Crystal  Symmetry  System  Method  Remark  Result
subsurface S interstitial at the Si-terminated IrSi(011) surface  -  axis convention b < a < c, θ(S) = 1.3 nm⁻², preferred site between 2.15 and 4.3 Å deep  rev-vdW-DF2  a whole plane shifted sideways, so it may depend on the slab's size  maximum host-atom displacement 1.05 Å; deformation energy E_def of the host lattice 3.07 eV
(11-20) surface of α-AlF3  -  reaction Al(NMe2)* + F* + HNMe2(g) → Al(NMe2)2* + HF(g) at a top Al atom (originally bonded to 5 F), 1.39 nm² surface cell  r2SCAN+rVV10  not checked against measurements; a state may be metastable  reaction energy of the ligand's uptake 0.99 eV
gaseous BCl2(OH)  -  name: dichloro(hydroxy)borane  binary-encounter-Bethe (BEB) theory on G0W0 levels//ωB97X-D3(BJ)  this method missed its lab check  maximum total EI cross section 9.94 Å²
orthorhombic TiSi2 (titanium disilicide)  Cmcm  Cl_i, most favorable site, Cl coordination: 4 Si + 3 Ti, host Si off-lattice, referenced to HCl with H2 as product  PBEsol on rescaled r2SCAN geometries  not checked against measurements  E_sol (no ZPE) 6.54 eV; solution energy with zero-point vibrational energy (ZPVE) evaluated at the r2SCAN level 6.56 eV
MgO  Fm-3m  N on O's site next to Ti on Mg's site, charge +2, spin 1/2, about C2v symmetry, nucleus: Mg with 5 O at 2.06 to 2.10 Å and 1 N at 2.25 Å, 2.25 Å from the atom with the most spin  HSE06  the isotropic part lacks core polarization  ²⁵Mg A-tensor eigenvalue closest to zero 1.46 MHz; principal value of A(²⁵Mg) with the second-largest magnitude 1.98 MHz; principal value of A(²⁵Mg) with the greatest magnitude 2.02 MHz
AlCpCl2 adsorbed on Al/Ru-terminated RuAl(110)  -  -  r2SCAN+rVV10//rev-vdW-DF2  the same calculation in rev-vdW-DF2 missed its lab check; an adsorbate's ring lies on the surface, and has nearly left its metal; the slab's lower magnetic state isn't used  adsorption energy ΔE_ads (exothermic negative) -3.71 eV; formation energy relative to Al(s), CH4(g), HCl(g) and H2(g) 0.50 eV
a-InGaO (In:Ga = 3:1)  -  In atom (neighbours O at 2.07, 2.09, 2.15, 2.20 and 2.21 Å; nearest metal In at 3.28 Å), melt-quench model no. 5, without defects  LAK ΔSCF on r2SCAN geometries  not checked against measurements; a learned potential made the glass  In 3d binding energy relative to the average for indium in the defect-free film 0.27 eV
orthorhombic MoN (molybdenum mononitride)  Pnma  Be_N  optB86b-vdW on r2SCAN geometries  not checked against measurements; the perfect host can distort, which makes this less sure  solution energy of Be relative to bulk Be and N2 2.95 eV
diffusion of the pair of substitutional Ge and a vacancy on Al sites along the Σ3 (112)[1-10] symmetric tilt grain boundary in CsCl-type IrAl  -  -  RPBE  not checked against measurements  defect segregation energy with respect to bulk IrAl (negative = bound) -0.26 eV
gaseous Cr(CO)5(CNMe)⁺  -  cation of: pentacarbonyl(methyl isocyanide)chromium  ωB97M-V//ωB97X-D3(BJ)  -  ground-state spin multiplicity (2S + 1) 2
clean W(110)  -  reaction Ta(NMe2)5 → Ta(NMe2)4* + NMe2* (dissociative adsorption), 1.13 nm² surface cell  RPBE//r2SCAN+rVV10  r2SCAN+rVV10 missed its lab check on barriers; a barrierless path may exist; a lower path may exist; other bonds change too  activation energy from the start of the reaction path -0.01 eV; E_TS relative to separated reactants 1.65 eV; activation energy of the reverse reaction 1.17 eV; overall kinetic barrier (largest cumulative energy climb between any state and a later one) 1.66 eV
tetragonal NbAl3 (niobium trialuminide)  I4/mmm  Ag_Nb  r²SCAN  -  q_Bader(Ag) -1.11 e; Ag magnetic moment 0 Bohr magnetons; defect relaxation volume 3.0 Å³; minimum Ag-Al distance 2.71 Å